HSE run on interstitial O near the interface of amorphous SiO2 on amorphous InGaZnO4, 4.7 Å into the amorphous InGaZnO4 from interface 1, bonded to 1 Ga + 1 In + 1 O at charge +2, bonded to 2 Ga + 2 In at charge -2 (remark: one site in one model; this method missed its lab check) finished: Fermi contact coupling of 17O at the atom carrying the most spin, charge state -1 = -45.8 MHz
HSE run on interstitial-type O defect near the boundary of non-crystalline Al₂O₃ on non-crystalline InGa₃Zn₂O₈, 4.4 Å into the amorphous InGa3Zn2O8 from interface 1, bonded to 1 In + 2 O at charge +2, bonded to 1 Ga + 1 In + 1 Zn at charge -2 (remark: one site in one model; its depth differs with its charge; this method missed its lab check) finished: Fermi contact coupling of 17O at the atom carrying the most spin, charge state +1 = -51.3 MHz
HSE run on Si dangling bond (backed by two Si and one O) with added O near the interface of HfO2/SiO2 on Si(001), 0.6 Å into the Si from interface 1, the upper (001) face of Si against SiO2 (remark: one site in one model; this method missed its lab check) finished: Fermi contact coupling of 17O at the atom carrying the most spin, charge state 0 = -13.7 MHz
HSE run on O_i near the m-HfO₂(001)/a-SiO₂ interface, 0.3 Å into the monoclinic HfO2 from interface 2, bonded to 2 Si at charge +2, bonded to 2 Si at charge -2 (remark: one site in one model; the defect moves or rebonds away from this site; this method missed its lab check) finished: Fermi contact coupling of 17O at the atom carrying the most spin, charge state -1 = -45.9 MHz
HSE run on interstitial O near the interface of amorphous Al2O3 on amorphous SiO2, 0.3 Å into the amorphous SiO2 from interface 2, bonded to 1 Al + 1 O + 1 Si at charge 0, bonded to 3 Al at charge -2 (remark: one site in one model; its depth differs with its charge; this method missed its lab check) finished: Fermi contact coupling of 17O at the atom carrying the most spin, charge state -1 = -48.2 MHz
HSE run on interstitial O near the interface of amorphous HfO2 on amorphous In2O3, 1.4 Å into the amorphous In2O3 from interface 1, bonded to 2 In + 1 O at charge +2, bonded to 4 In at charge -2 (remark: one site in one model; its depth differs with its charge; this method missed its lab check) finished: Fermi contact coupling of 17O at the atom carrying the most spin, charge state +1 = -50.2 MHz